Simulation summary

Q: What does PBEsol on HSE06 geometries give for Rh_i in monoclinic HfO2 in P21/c (charge 0, spin 1/2, about C1 symmetry, nucleus: Hf with 7 O at 2.13 to 2.26 Å and 1 Rh at 2.46 Å, 2.46 Å from the atom with the most spin) (remark: this charge is never the stable one)?
A: The site spin magnetisation (Voronoi-cell integration) is -0.012 electrons.

Q: What does DD-PBE0 on HSE06 geometries give for the Pt_Si-Se_Si complex in diamond cubic Si in Fd-3m (charge +1, spin 1/2, about C1 symmetry, nucleus: Si with 4 Si at 2.35 to 2.36 Å, 5.97 Å from the atom with the most spin) (remark: sensitive to the k-mesh)?
A: The site spin magnetisation (Voronoi-cell integration) is 0.028 electrons.

Task: estimate the r²SCAN on HSE06 geometries result for the La_Zr-v_O complex in ordered Hf0.5Zr0.5O2 in Pc (polar orthorhombic phase, Hf and Zr in alternate (001) planes, charge 0, spin 1/2, on the O site with 1 Hf and 2 Zr at a mean 2.11 Å, about C1 symmetry, nucleus: Hf with 6 O at 2.04 to 2.20 Å, with the most spin).
Answer: site spin magnetisation (Voronoi-cell integration) 0.254 electrons

Q: What does DD-PBE0 on HSE06 geometries give for a vanadium substitutional on Si in 4H-SiC (4H polytype, charge -1, spin 1, on the quasi-cubic site of Si, about C3v symmetry, nucleus: Si with 4 C at 1.84 to 1.90 Å, 3.09 Å from the atom with the most spin, mean of 6 alike)?
A: The site spin magnetisation (Voronoi-cell integration) is 0.010 electrons.

Q: What does r²SCAN on HSE06 geometries give for the In_Ge-v_Ge complex in Ge-I (at the measured lattice, charge -2, spin 1/2, about C2h symmetry, nucleus: Ge with 4 Ge at 2.44 to 2.45 Å, 4.13 Å from the atom with the most spin, mean of 4 alike, the higher in isotropic coupling's size of 2 such) (remark: probably depends on the cell's size; sensitive to the k-mesh)?
A: The site spin magnetisation (Voronoi-cell integration) is 0.015 electrons.

Q: What does r²SCAN on HSE06 geometries give for Rh on Al's site in alpha-Al2O3 in R-3c (charge +2, spin 1, about C1 symmetry, nucleus: O with 3 Al at 1.88 to 2.03 Å and 1 Rh at 1.94 Å, 1.94 Å from the atom with the most spin)?
A: The site spin magnetisation (Voronoi-cell integration) is 0.083 electrons.

Task: estimate the DD-PBE0 on HSE06 geometries result for the La_Zr-v_O complex in baddeleyite (ZrO2) (charge -2, spin 1/2, on the O site with 3 Zr at a mean 2.09 Å, about C1 symmetry, nucleus: La with 7 O at 2.26 to 3.16 Å, part of the defect, 3.57 Å from the atom with the most spin).
Answer: site spin magnetisation (Voronoi-cell integration) 0.019 electrons

Q: What does r²SCAN on HSE06 geometries give for the N_O-v_O complex in hexagonal La2O3 (charge 0, spin 1/2, on the O site with 6 La at a mean 2.73 Å and the O site with 4 La at a mean 2.39 Å, about Cs symmetry, nucleus: La with 6 O at 2.30 to 2.74 Å, 5.66 Å from the atom with the most spin)?
A: The site spin magnetisation (Voronoi-cell integration) is 0.111 electrons.

Task: estimate the PBEsol on HSE06 geometries result for Nb_Ga in zinc-blende GaP in F-43m (charge +1, spin 1/2, about D2d symmetry, nucleus: P with 4 Ga at 2.35 to 2.36 Å, 5.96 Å from the atom with the most spin, mean of 8 alike).
Answer: site spin magnetisation (Voronoi-cell integration) 0.004 electrons

Q: What does r²SCAN on HSE06 geometries give for Ir_Al in wurtzite AlN (charge -1, spin 3/2, about C3v symmetry, nucleus: Ir with 4 N at 2.10 to 2.14 Å, part of the defect and with the most spin)?
A: The site spin magnetisation (Voronoi-cell integration) is 1.874 electrons.

Task: estimate the PBEsol on HSE06 geometries result for the Al_Ti-F_O complex in rutile TiO2 (charge -1, spin 1/2, about C1 symmetry, nucleus: Ti with 6 O at 1.92 to 2.00 Å, 3.57 Å from the atom with the most spin, mean of 2 alike).
Answer: site spin magnetisation (Voronoi-cell integration) 0.031 electrons

Task: estimate the r²SCAN on HSE06 geometries result for Os_Ti in tetragonal SrTiO3 (charge +3, spin 1/2, about C1 symmetry, nucleus: O with 1 Os at 1.87 Å, 1 Ti at 2.16 Å and 2 Sr at 2.81 to 2.82 Å, 1.87 Å from the atom with the most spin, mean of 2 alike) (remark: some of the distortion may be the host's own).
Answer: site spin magnetisation (Voronoi-cell integration) 0.108 electrons

Task: estimate the DFT-HSE06 result for Re on Si's site in α-quartz SiO2 in P3221 (charge +1, spin 1, about C2 symmetry, nucleus: Si with 4 O at 1.60 to 1.66 Å, 3.21 Å from the atom with the most spin, mean of 2 alike).
Answer: site spin magnetisation (Voronoi-cell integration) 0.009 electrons, s-orbital spin population in the atom's PAW sphere 0.002 electrons, spin-up minus spin-down p occupation in the atom's PAW sphere 0.004 electrons and d-orbital spin population in the atom's PAW sphere 0.003 electrons

Task: estimate the r²SCAN on HSE06 geometries result for the Sn_Ga-v_As complex in zinc-blende GaAs (charge +1, spin 1/2, about Cs symmetry, nucleus: As with 4 Ga at 2.44 to 2.48 Å, 2.48 Å from the atom with the most spin, mean of 2 alike) (remark: this charge is never the stable one).
Answer: site spin magnetisation (Voronoi-cell integration) 0.057 electrons

Task: estimate the DFT-HSE06 result for Al on Sn's site next to Nb on Sn's site in rutile SnO2 in P42/mnm (charge +1, spin 1/2, about Cs symmetry, nucleus: Sn with 6 O at 2.01 to 2.22 Å, 2.22 Å from the atom with the most spin).
Answer: site spin magnetisation (Voronoi-cell integration) -0.006 electrons, s-orbital spin population in the atom's PAW sphere -0.003 electrons, spin-up minus spin-down p occupation in the atom's PAW sphere -0.006 electrons, d-orbital spin population in the atom's PAW sphere -0.003 electrons and atomic f spin population ρf (PAW sphere) 0.001 electrons

Task: estimate the DD-PBE0 on HSE06 geometries result for Rh_Si in beta-Si3N4 (charge -1, spin 1, about C1 symmetry, nucleus: Rh with 4 N at 1.91 to 2.05 Å, part of the defect and with the most spin).
Answer: site spin magnetisation (Voronoi-cell integration) 1.268 electrons